First-principles data

Within r²SCAN, Ba2 O6 Sn1 Ti1 [P4/mmm] (under biaxial strain of +2% in the (001) plane) is found to have a computed E_gap of 2.2 eV.
Within mBJ, Bi2FeAlO6 [R3] (+3% biaxial strain in the (0001) plane, other dimensions held) (remark: not the ground state) is found to have a computed E_gap of 2.2 eV.
Ge3 Ni4 Si1 [Pmn2₁] (-3% uniaxial deformation along [001]) was studied in LDA, where its computed E_gap equals 0.0 eV.
Within PBE, Au2 Mn1 S4 Sn1 [I4̄2m] is found to have a computed E_gap of 0.0 eV.
RuRhAl2 [P2/m] (P4/mmm order) was studied in r²SCAN, where its computed E_gap equals 0.0 eV.
H2 K1 Na1 Se2 [Pm] (at the lattice parameters of KNaH₂S₂) was studied in HSE06@PBE, where its computed E_gap equals 3.4 eV.
pyrite titanium dioxide was studied in HSE06, where its computed E_gap equals 2.8 eV. Measurements on TiO2 (phase not stated) find a band gap of 3.2 eV (bulk).
Within PBE0@PBE, Ge3 N8 Si3 [R3] (under biaxial strain of +2.25% in the (0001) plane) is found to have a computed E_gap of 4.4 eV.